Within r²SCAN, the Al2B3As3Sb2(010) surface in Imm2, No. 44 (7.5-Å-thick slab) (remark: doubtful: the cells may differ in a second way, such as a distortion that only some of them made, so their differences needn't come from the stated change) is found to have a surface energy σ of 0.84 J/m^2.
Within r²SCAN, Ir substituting for V in a sheet of PdV2Te6 (1 in 6) (remark: doubtful) is found to have a work function of 5.04 eV.
Within GGA-PBEsol, Li substituting for In (site 1 of 2) in InSb-IV in Cmcm (1 in 12) is found to have an a of 6.002 Å, a cell length b of 6.151 Å, a c lattice constant of 17.38 Å, a ⟨dNN⟩ (dopant site, 8-fold coordination) of 3.118 Å and a change in average atomic volume of -1.870 %.
Within MACE-MPA-0 (machine-learned potential), the Ru3Cr(0001) surface in P63/mmc, No. 194 (10.6-Å-thick slab) is found to have a surface energy σ of 2.33 J/m^2.
Within r²SCAN, AgThAsO in P4/nmm, No. 129 is found to have an a of 4.026 Å, a c lattice constant of 9.051 Å, a density of 9.754 g/cc, an average nearest-neighbor distance of 2.580 Å and a mean interatomic distance between silver and its 4 nearest neighbouring atoms of 2.743 Å.
Within GGA-PBEsol, F substituting for O (next to 1 H and 1 P) in ferroelectric RbH2PO4 in Fdd2 (1 in 16) (remark: doubtful) is found to have a total magnetization of the cell of 0.407 Bohr magnetons and a largest single-site spin moment (m_max) of 0.009 Bohr magnetons.
WTiGe2Si2 in F222, No. 22 was studied in GGA-PBEsol, where its atomic volume equals 14.3 Å^3/atom.
Within vdW-DF-cx, C15 V2Ta is found to have a density of states within about 0.4 eV of the Fermi energy of 1.368 states/eV per atom.
Within HSE, the Al2Pt3(10-10) surface in P63/mmc, No. 194 (9.3-Å-thick slab) is found to have a density of states within about 0.2 eV of the Fermi energy of 0.230 states/eV per atom.
the Au4LaBa(11-20) surface in P6/mmm, No. 191 (7.1-Å-thick slab) was studied in HSE (remark: doubtful), where its work function equals 3.38 eV.
Cl substituting for S (site 1 of 3) in SnPb5S3Se3 in Pmm2, No. 25 (1 in every 12 substituted) was studied in HSE, where its computed maximum gap around the Fermi energy equals 0.487 eV and its computed electronic gap between occupied and empty levels equals 0.000 eV.
Within SG4, CoCu3In6 in P3m1 is found to have a density of states within about 0.4 eV of the Fermi energy of 0.324 states/eV per atom.